When CrFe4Pd in F-43m is calculated with MACE-MPA-0 (machine-learned potential), the bulk modulus K is 196 GPa.